DFT results

wurtzite gallium(III) nitride (P6<sub>3</sub>mc), complex of manganese incorporated on the gallium sublattice and a missing nitrogen atom, charge +2, spin 3/2, about Cs symmetry, nucleus: Ga with 4 N at 1.93 to 1.98 Å, 3.08 Å from the atom with the most spin, mean of 2 alike; PBEsol on HSE06 geometries (remark: may be spin-contaminated; the isotropic part lacks core polarization); isotropic hf interaction constant a of ⁶⁹Ga: 17.9 MHz; axial hyperfine coupling constant b of ⁶⁹Ga (with A∥ = a + 2b): 1.70 MHz
H out-diffusion at Al-terminated Al<sub>3</sub>Ti(110), 1.4 H atoms/nm², from its most stable site 2.15 to 5 Å deep to that up to 2.15 Å deep; r²SCAN+rVV10 on rescaled rev-vdW-DF2 geometries (remark: not checked against measurements); overall energy barrier without zero-point correction: 0.25 eV
one He atom on free-standing monolayer 1H-MoS2 with a vacancy of one Mo and all its six S neighbours; rev-vdW-DF2 on r²SCAN+rVV10 geometries (remark: r2SCAN+rVV10 missed its lab check on the few such cases measured); E<sub>ads</sub> (physisorption, negative = bound): -0.024 eV
amorphous In-Ga-Zn oxide (In:Ga:Zn = 4:1:1), O atom (bonded to 2 In, 1 Ga and 1 Zn at 1.98 to 2.25 Å), defect-free, quenched sample 5; HSE06 on r²SCAN geometries (remark: such values missed their lab check; a learned potential made the glass; the sign means little, as η is near 1); ¹⁷O QCC (C_Q): -2.44 MHz
amorphous In-Ga oxide (In:Ga = 1:5), Ga atom (bonded to 4 O at 1.81 to 1.87 Å), defect-free, quenched sample 8; HSE06 on r²SCAN geometries (remark: such values missed their lab check; a learned potential made the glass); ⁷¹Ga NMR quadrupolar coupling parameter C_Q: 15.7 MHz
reaction NiCp(NO)* → Ni(Cp)* + NO* on Ni-terminated δ-Ni2Si(100) (axes b < a < c) precovered with 5.7 CH3 per nm², 1.05 nm² cell; optB88-vdW//rev-vdW-DF2 (remark: the same calculation in rev-vdW-DF2 missed its lab check on clean surfaces' barriers; the layer rearranges into a higher form than its reference, and a lower one may exist; DFT didn't follow the whole path); E<sub>TS</sub> − E<sub>IS</sub>, with the adsorbed reactant as initial state: 0.78 eV; transition-state energy relative to the gas-phase reactant: -0.95 eV
baddeleyite (zirconium oxide), complex of hafnium incorporated on the zirconium sublattice and nitrogen incorporated on the oxygen sublattice, charge +2, spin 1/2, on the O site with 3 Zr at a mean 2.09 Å, about C1 symmetry, nucleus: Zr with 7 O at 2.07 to 2.31 Å, 3.15 Å from the atom with the most spin; r²SCAN on HSE06 geometries; quadrupole interaction constant eQV_zz/h for zirconium-91: -43.5 MHz; spin density integrated over the atom's Voronoi cell: 0.007 electrons
electrochemical reduction of [GeF<sub>2</sub>(OH)<sub>3</sub>]⁻(aq) to [GeF<sub>2</sub>(OH)]⁻(aq) + 2 H<sub>2</sub>O by 2 e⁻ and 2 H⁺; r²SCAN-D4/SMD//B3LYP-D4 with no outer waters (remark: the same calculation in ωB97M-V/SMD missed its lab check; the method's mean absolute error on like measurements is 0.26 V); E° vs SHE: -0.26 V